Relaxed structures from a DFT study of the Zn vacancy at the Se core of the 30° Shockley partial in ZnSe (F-43m)

They can include metastable forms and reference structures, such as a clean host or a free molecule. Learned potentials proposed many of the starting structures, and made any amorphous part.

The defect in the dipole's cell (Se288Zn287, charge +2), relaxed in r2SCAN:
575
Lattice="21.4935 -19.6491 0.9503 20.2659 19.6491 -1.1305 0 0 16.0278" pbc="T T T"
Se 11.014 9.4 -0.543
Zn 27.236 10.254 -0.521
Se 27.235 12.691 -0.482
Se 15.691 6.118 -0.381
Zn 24.95 6.969 -0.411
Se 17.993 9.387 -0.378
Se 24.937 9.411 -0.429
Zn 13.339 10.194 -0.44
Zn 20.305 10.209 -0.375
Se 13.366 12.667 -0.436
Se 20.325 12.664 -0.352
Zn 15.696 13.467 -0.362
Zn 22.637 13.498 -0.383
Zn 22.709 3.68 -0.267
Se 22.656 6.126 -0.349
Zn 18.004 6.93 -0.346
Se 22.698 15.95 -0.308
Zn 18.09 16.76 -0.266
Se 25.242 -0.424 -0.076
Zn 20.563 0.403 -0.084
Zn 27.489 0.464 -0.099
Zn 18.423 -2.862 0.09
Zn 25.428 -2.882 0.118
Se 16.117 -3.67 0.168
Se 30.211 -3.621 0.229
Se 11.279 -0.318 0.177
Zn 30.193 -6.124 0.318
Zn 11.488 -2.707 0.27
Se 13.889 -6.919 0.367
Zn 9.261 -6.097 0.52
Se 9.235 -3.658 0.576
Zn 32.565 -2.913 0.574
Se 37.248 -3.717 0.663
Zn 4.75 -2.855 0.766
Se 39.717 -0.428 0.811
Se 4.932 -0.405 0.915
Se 32.779 -0.417 0.859
Zn 37.434 0.414 0.859
Zn 2.633 0.428 0.961
Se 37.597 2.862 1.058
Zn 5.136 3.681 1.182
Zn 33.087 3.79 1.201
Se 33.069 6.207 1.267
Zn 7.505 6.966 1.349
Zn 30.746 0.666 1.399
Se 9.818 2.775 1.401
Se 30.757 3.032 1.45
Zn 12.066 3.611 1.524
Se 12.181 6.097 1.531
Zn 28.411 7.028 1.457
Se 28.408 9.457 1.469
Zn 26.095 13.529 1.534
Se 26.129 6.159 1.587
Zn 14.494 6.91 1.607
Se 14.505 9.379 1.572
Se 21.468 9.395 1.626
Zn 16.823 10.192 1.622
Zn 23.774 10.232 1.58
Se 16.851 12.655 1.641
Se 23.79 12.682 1.611
Se 16.922 2.843 1.726
Se 23.892 2.856 1.741
Zn 19.231 3.662 1.748
Zn 26.157 3.722 1.659
Se 19.176 6.114 1.665
Zn 21.482 6.943 1.653
Zn 19.171 13.479 1.656
Se 19.23 15.937 1.728
Zn 21.552 16.78 1.702
Se 21.775 -0.425 1.915
Se 28.708 -0.407 1.929
Zn 17.054 0.397 1.923
Zn 24.059 0.412 1.907
Se 14.732 -0.415 1.997
Se 24.279 -16.769 2.103
Zn 19.656 -15.949 2.132
Se 19.624 -3.688 2.085
Se 26.641 -3.671 2.142
Zn 21.929 -2.875 2.078
Se 19.712 -13.497 2.209
Se 26.669 -13.498 2.214
Zn 22.035 -12.675 2.187
Se 22.049 -10.218 2.21
Zn 17.423 -9.4 2.248
Zn 24.371 -9.409 2.222
Se 17.386 -6.954 2.222
Se 24.359 -6.945 2.189
Zn 19.696 -6.14 2.177
Zn 26.679 -6.146 2.23
Zn 14.938 -2.852 2.168
Zn 28.965 -2.893 2.188
Zn 15.127 -12.652 2.289
Se 15.109 -10.216 2.318
Se 29.017 -10.212 2.298
Se 31.361 -6.936 2.345
Se 12.61 -3.598 2.343
Zn 31.344 -9.421 2.394
Zn 12.711 -6.065 2.365
Zn 10.454 -9.376 2.471
Se 10.425 -6.935 2.504
Zn 33.699 -6.172 2.513
Se 33.747 -3.692 2.58
Zn 8.168 -2.727 2.647
Zn 36.102 -2.9 2.67
Se 8.424 -0.327 2.749
Se 5.883 -3.675 2.754
Zn 40.892 0.419 2.818
Se 1.425 -0.411 2.94
Se 36.255 -0.433 2.85
Zn 6.153 0.427 2.948
Zn 34.006 0.459 2.883
Zn 36.488 3.712 3.074
Se 6.28 2.894 3.2
Se 34.161 2.887 3.182
Zn 8.648 3.73 3.246
Zn 31.909 7.016 3.285
Se 8.651 6.182 3.381
Se 29.589 6.23 3.445
Zn 29.555 3.82 3.469
Zn 10.995 6.921 3.502
Se 11.013 9.4 3.465
Zn 27.232 10.247 3.483
Se 27.228 12.683 3.525
Se 13.373 2.782 3.613
Se 15.671 6.088 3.625
Zn 24.952 6.969 3.593
Se 17.985 9.374 3.628
Se 24.934 9.411 3.576
Zn 13.338 10.194 3.565
Zn 20.298 10.203 3.63
Se 13.366 12.666 3.571
Zn 15.696 13.467 3.644
Zn 22.631 13.496 3.62
Se 27.332 2.888 3.667
Zn 15.697 3.628 3.702
Zn 22.721 3.684 3.736
Se 22.659 6.129 3.656
Zn 17.988 6.915 3.659
Se 20.319 12.659 3.654
Se 22.68 15.948 3.697
Zn 18.089 16.762 3.739
Se 20.431 2.85 3.757
Se 18.323 -0.427 3.897
Se 25.24 -0.424 3.931
Zn 20.612 0.405 3.901
Zn 27.488 0.462 3.908
Se 20.788 -16.778 4.128
Zn 23.118 -15.947 4.106
Se 16.161 -3.711 4.129
Se 23.117 -3.684 4.096
Zn 18.458 -2.874 4.08
Zn 25.429 -2.883 4.125
Zn 13.751 0.421 4.098
Se 23.182 -13.49 4.188
Zn 18.573 -12.672 4.22
Zn 25.512 -12.677 4.212
Se 18.572 -10.222 4.248
Se 25.533 -10.212 4.234
Zn 20.89 -9.406 4.215
Se 20.864 -6.95 4.185
Zn 16.222 -6.159 4.228
Zn 23.179 -6.144 4.185
Se 30.21 -3.617 4.237
Se 16.253 -13.494 4.282
Zn 13.945 -9.42 4.324
Zn 27.857 -9.403 4.296
Se 13.916 -6.981 4.305
Se 27.866 -6.926 4.252
Zn 30.192 -6.119 4.329
Se 11.622 -10.203 4.451
Zn 9.269 -6.168 4.534
Zn 11.56 -3.019 4.489
Se 9.249 -3.729 4.61
Zn 32.565 -2.912 4.582
Se 37.248 -3.717 4.67
Zn 4.723 -2.848 4.758
Se 39.724 -0.425 4.815
Se 4.848 -0.394 4.889
Se 32.781 -0.416 4.867
Zn 37.437 0.414 4.867
Zn 9.241 0.46 4.86
Zn 2.563 0.437 4.959
Se 37.596 2.863 5.067
Se 11.51 -0.578 5.194
Zn 5.099 3.706 5.177
Zn 33.088 3.787 5.206
Se 9.759 2.843 5.312
Se 33.068 6.204 5.269
Zn 30.746 0.664 5.405
Zn 7.491 6.961 5.38
Se 30.757 3.03 5.455
Se 12.155 6.055 5.528
Zn 28.407 7.012 5.463
Se 28.4 9.439 5.473
Zn 26.078 13.494 5.543
Zn 12.135 3.571 5.553
Se 26.125 6.152 5.592
Zn 14.477 6.889 5.611
Se 14.493 9.36 5.575
Se 21.463 9.393 5.632
Zn 16.814 10.181 5.627
Zn 23.769 10.221 5.588
Se 16.845 12.646 5.647
Se 23.773 12.668 5.617
Se 16.951 2.846 5.719
Se 23.892 2.853 5.748
Zn 19.254 3.676 5.746
Zn 26.157 3.717 5.667
Se 19.18 6.122 5.669
Zn 21.486 6.945 5.658
Zn 19.165 13.474 5.661
Se 19.223 15.933 5.736
Zn 21.543 16.778 5.711
Se 21.774 -0.422 5.931
Se 28.707 -0.407 5.937
Zn 17.27 0.421 5.921
Zn 24.059 0.41 5.917
Se 15.021 -0.482 5.98
Se 24.251 -16.763 6.115
Zn 19.655 -15.948 6.142
Se 19.626 -3.687 6.096
Zn 21.932 -2.873 6.086
Se 19.71 -13.497 6.219
Se 26.653 -13.486 6.229
Zn 22.034 -12.676 6.197
Se 22.046 -10.218 6.221
Zn 24.369 -9.41 6.236
Se 17.385 -6.957 6.235
Se 24.356 -6.945 6.2
Zn 19.695 -6.14 6.185
Zn 26.676 -6.146 6.246
Se 26.639 -3.671 6.152
Zn 15.069 -2.937 6.166
Zn 28.964 -2.894 6.197
Zn 15.126 -12.651 6.297
Se 15.102 -10.215 6.33
Se 29.013 -10.217 6.318
Zn 17.418 -9.405 6.256
Se 12.825 -3.893 6.344
Zn 31.342 -9.428 6.404
Se 31.359 -6.942 6.354
Zn 12.786 -6.317 6.364
Zn 10.452 -9.431 6.476
Se 10.445 -7 6.506
Zn 33.696 -6.176 6.52
Se 33.745 -3.696 6.588
Zn 8.127 -2.903 6.639
Zn 36.1 -2.902 6.676
Se 5.828 -3.711 6.752
Se 8.137 -0.446 6.845
Zn 40.883 0.417 6.835
Se 36.254 -0.434 6.856
Zn 5.893 0.457 6.941
Zn 34.005 0.46 6.892
Se 1.418 -0.412 6.966
Zn 36.485 3.713 7.083
Se 6.239 2.882 7.203
Se 34.158 2.888 7.191
Zn 8.609 3.648 7.313
Zn 31.911 6.999 7.294
Se 8.654 6.109 7.388
Zn 29.555 3.813 7.476
Se 29.588 6.222 7.453
Zn 10.992 6.891 7.515
Se 11.007 9.373 7.469
Zn 27.235 10.237 7.491
Se 27.237 12.675 7.527
Se 11.622 -0.617 7.627
Se 13.433 2.803 7.598
Se 15.679 6.104 7.627
Zn 24.953 6.965 7.601
Se 17.983 9.379 7.635
Se 24.934 9.406 7.583
Zn 13.331 10.179 7.571
Zn 20.297 10.202 7.638
Se 13.36 12.654 7.577
Zn 15.69 13.459 7.65
Zn 22.624 13.486 7.63
Se 27.331 2.884 7.675
Zn 15.75 3.654 7.699
Zn 22.722 3.684 7.744
Se 22.659 6.129 7.663
Zn 17.996 6.923 7.666
Se 20.313 12.657 7.661
Se 22.668 15.939 7.705
Zn 18.082 16.758 7.747
Se 20.433 2.852 7.765
Se 25.239 -0.424 7.942
Zn 13.868 0.416 7.914
Zn 20.631 0.409 7.938
Zn 27.488 0.46 7.916
Se 18.347 -0.424 7.965
Se 20.782 -16.779 8.142
Zn 23.111 -15.945 8.127
Se 23.115 -3.683 8.107
Zn 18.485 -2.873 8.107
Zn 25.426 -2.881 8.134
Se 23.177 -13.49 8.203
Zn 18.569 -12.67 8.23
Zn 25.508 -12.682 8.239
Se 25.531 -10.217 8.249
Zn 20.884 -9.405 8.224
Se 20.859 -6.949 8.196
Zn 23.175 -6.143 8.194
Se 16.195 -3.714 8.188
Se 30.208 -3.622 8.245
Se 16.248 -13.492 8.293
Se 18.566 -10.22 8.259
Zn 27.858 -9.417 8.32
Se 27.865 -6.937 8.265
Zn 16.235 -6.163 8.253
Zn 30.189 -6.125 8.338
Zn 11.622 -3.07 8.28
Zn 13.955 -9.445 8.365
Se 13.94 -7.011 8.384
Se 11.63 -10.224 8.462
Zn 9.29 -6.205 8.531
Se 9.304 -3.764 8.575
Zn 32.563 -2.914 8.589
Se 37.242 -3.724 8.676
Zn 4.713 -2.876 8.779
Se 39.714 -0.429 8.827
Zn 9.402 0.403 8.76
Se 4.828 -0.423 8.948
Se 32.78 -0.418 8.874
Zn 37.43 0.414 8.875
Zn 2.543 0.432 9.002
Se 37.592 2.863 9.077
Zn 5.115 3.684 9.229
Zn 33.086 3.787 9.218
Se 9.844 2.754 9.303
Se 33.066 6.204 9.287
Zn 30.746 0.663 9.416
Zn 7.518 6.897 9.414
Se 30.756 3.029 9.466
Se 12.164 6.042 9.533
Zn 28.409 7.012 9.47
Se 28.407 9.438 9.479
Zn 12.214 3.558 9.578
Se 26.127 6.151 9.6
Zn 14.482 6.888 9.622
Se 14.492 9.358 9.583
Se 21.461 9.388 9.638
Zn 16.812 10.18 9.636
Zn 23.767 10.214 9.594
Se 23.773 12.661 9.622
Zn 26.082 13.477 9.551
Se 16.938 2.846 9.729
Zn 26.157 3.716 9.675
Se 19.177 6.116 9.675
Zn 21.483 6.939 9.665
Se 16.84 12.644 9.654
Zn 19.16 13.469 9.67
Se 19.216 15.929 9.743
Zn 21.534 16.768 9.722
Se 23.892 2.854 9.758
Zn 19.246 3.666 9.755
Se 28.706 -0.408 9.946
Zn 17.14 0.407 9.933
Zn 24.066 0.412 9.933
Se 14.844 -0.438 9.977
Se 21.784 -0.423 9.958
Se 24.26 -16.771 10.13
Se 19.634 -3.687 10.126
Zn 21.938 -2.874 10.104
Zn 19.649 -15.947 10.153
Se 19.704 -13.495 10.228
Se 26.663 -13.508 10.246
Zn 22.027 -12.673 10.209
Se 22.041 -10.216 10.23
Zn 24.363 -9.408 10.245
Se 24.353 -6.944 10.208
Zn 19.697 -6.14 10.202
Se 26.636 -3.671 10.16
Zn 15 -2.89 10.164
Zn 28.962 -2.895 10.204
Zn 15.126 -12.658 10.316
Se 29.021 -10.267 10.327
Zn 17.419 -9.402 10.274
Se 17.388 -6.956 10.264
Zn 26.673 -6.145 10.252
Se 12.717 -3.721 10.338
Se 15.107 -10.223 10.366
Zn 31.339 -9.444 10.41
Se 31.357 -6.956 10.358
Zn 12.756 -6.165 10.371
Zn 10.464 -9.434 10.481
Se 10.458 -7.005 10.51
Zn 33.694 -6.183 10.526
Se 33.743 -3.701 10.594
Zn 8.16 -2.95 10.61
Zn 36.098 -2.905 10.684
Se 8.299 -0.54 10.72
Se 5.842 -3.73 10.754
Zn 40.867 0.418 10.847
Se 36.252 -0.437 10.866
Zn 34.005 0.459 10.9
Se 1.398 -0.422 10.986
Zn 6.047 0.39 10.953
Zn 36.485 3.713 11.095
Se 6.308 2.827 11.215
Se 34.159 2.887 11.201
Zn 31.909 7.018 11.308
Zn 8.711 3.481 11.399
Se 8.689 6.004 11.403
Zn 29.554 3.82 11.485
Se 29.589 6.229 11.463
Zn 10.994 6.88 11.524
Se 11.007 9.365 11.473
Zn 27.23 10.225 11.496
Se 27.231 12.655 11.535
Se 13.418 2.819 11.637
Se 15.682 6.105 11.636
Zn 24.949 6.958 11.608
Se 17.986 9.379 11.641
Se 24.929 9.397 11.59
Zn 13.329 10.179 11.578
Zn 20.299 10.201 11.644
Se 13.36 12.654 11.584
Zn 22.627 13.484 11.635
Se 27.331 2.887 11.685
Zn 15.731 3.647 11.712
Se 22.655 6.123 11.67
Zn 17.997 6.922 11.672
Se 20.315 12.656 11.667
Zn 15.69 13.46 11.659
Se 22.674 15.937 11.707
Se 20.423 2.849 11.774
Zn 22.714 3.678 11.752
Zn 18.085 16.757 11.759
Zn 13.603 0.376 11.947
Zn 20.589 0.404 11.937
Zn 27.489 0.462 11.927
Se 11.35 -0.498 11.988
Se 18.294 -0.419 11.955
Se 25.241 -0.423 11.957
Se 20.784 -16.78 12.147
Zn 23.115 -15.948 12.138
Se 23.116 -3.682 12.123
Zn 18.445 -2.867 12.113
Zn 25.427 -2.88 12.144
Se 23.178 -13.493 12.207
Zn 18.568 -12.668 12.242
Zn 25.509 -12.686 12.245
Se 25.532 -10.221 12.25
Zn 20.884 -9.403 12.236
Se 20.86 -6.948 12.211
Zn 23.175 -6.142 12.205
Se 16.146 -3.684 12.186
Se 30.209 -3.625 12.249
Se 16.248 -13.492 12.311
Se 18.567 -10.218 12.274
Zn 27.861 -9.421 12.311
Se 27.866 -6.941 12.264
Zn 16.212 -6.132 12.262
Zn 30.19 -6.128 12.341
Zn 13.937 -9.392 12.369
Se 13.906 -6.951 12.379
Zn 11.539 -2.861 12.367
Se 11.623 -10.203 12.485
Zn 9.291 -6.237 12.532
Se 9.29 -3.825 12.566
Zn 32.562 -2.916 12.595
Se 37.243 -3.723 12.685
Zn 4.718 -2.87 12.777
Se 39.716 -0.431 12.843
Se 4.859 -0.421 12.922
Se 32.778 -0.419 12.88
Zn 37.431 0.41 12.885
Zn 2.569 0.432 12.99
Se 37.596 2.858 13.083
Zn 5.15 3.665 13.227
Zn 33.087 3.795 13.225
Se 33.067 6.213 13.294
Zn 30.749 0.669 13.422
Zn 7.526 6.906 13.374
Se 9.923 2.779 13.477
Se 30.758 3.034 13.473
Zn 28.407 7.019 13.48
Se 28.403 9.446 13.492
Zn 12.215 3.646 13.618
Se 12.189 6.112 13.551
Se 26.125 6.153 13.609
Zn 14.507 6.919 13.631
Se 14.506 9.384 13.591
Se 21.461 9.387 13.646
Zn 16.826 10.194 13.643
Zn 23.766 10.211 13.601
Se 23.767 12.656 13.629
Zn 26.073 13.471 13.551
Se 16.93 2.853 13.741
Zn 26.153 3.717 13.683
Se 19.177 6.117 13.683
Zn 21.482 6.938 13.672
Se 16.851 12.656 13.661
Zn 19.172 13.478 13.678
Zn 21.557 16.776 13.731
Se 23.886 2.853 13.766
Zn 19.237 3.667 13.763
Se 19.233 15.936 13.751
Zn 17.101 0.412 13.933
Zn 24.045 0.411 13.938
Se 14.806 -0.416 13.974
Se 21.756 -0.421 13.96
Se 28.712 -0.407 13.953
Zn 10.401 0.362 14.034
Se 24.282 -16.772 14.127
Se 19.611 -3.679 14.129
Zn 21.919 -2.871 14.109
Zn 19.653 -15.95 14.16
Se 19.709 -13.499 14.233
Se 26.674 -13.517 14.237
Zn 22.031 -12.676 14.215
Se 22.048 -10.219 14.234
Zn 24.368 -9.41 14.247
Se 24.359 -6.946 14.212
Zn 19.686 -6.132 14.208
Se 26.642 -3.671 14.165
Zn 14.958 -2.855 14.176
Zn 28.967 -2.894 14.21
Se 8.157 -0.569 14.211
Zn 15.121 -12.632 14.322
Se 29.023 -10.258 14.315
Zn 17.412 -9.387 14.279
Se 17.374 -6.939 14.266
Zn 26.678 -6.145 14.252
Se 15.095 -10.192 14.367
Zn 31.342 -9.44 14.411
Se 31.359 -6.951 14.363
Zn 12.73 -6.13 14.387
Se 12.679 -3.694 14.361
Zn 10.452 -9.4 14.505
Zn 33.695 -6.18 14.533
Se 10.434 -6.969 14.551
Se 33.744 -3.699 14.6
Zn 8.123 -2.942 14.561
Zn 36.098 -2.904 14.691
Se 5.821 -3.742 14.757
Se 36.249 -0.437 14.873
Zn 40.897 0.416 14.852
Zn 34.003 0.46 14.905
Se 1.432 -0.416 14.989
Zn 6.103 0.441 14.968
Zn 36.486 3.713 15.096
Se 6.336 2.873 15.222
Se 34.159 2.888 15.205
Zn 31.911 7.025 15.315
Se 8.675 6.127 15.402
Zn 8.74 3.644 15.455
Zn 29.555 3.824 15.492
Se 29.591 6.234 15.47
Zn 11.001 6.92 15.541
Se 13.428 2.847 15.653
Se 27.333 2.889 15.689
Zn 15.728 3.661 15.727
Se 20.416 2.849 15.783
Zn 13.542 0.38 15.924
Se 18.257 -0.415 15.965
Zn 23.126 -15.951 16.135
Se 23.118 -3.685 16.118
Se 20.794 -16.781 16.15
Se 23.186 -13.495 16.209
Zn 18.571 -12.67 16.243
Zn 25.519 -12.687 16.237
Zn 20.889 -9.405 16.236
Se 20.864 -6.95 16.206
Zn 23.179 -6.143 16.206
Se 16.252 -13.493 16.303
Se 18.572 -10.221 16.268
Se 25.536 -10.22 16.251
Zn 27.863 -9.414 16.303
Se 27.868 -6.935 16.267
Zn 16.201 -6.118 16.267
Zn 13.933 -9.365 16.379
Se 11.625 -10.194 16.491
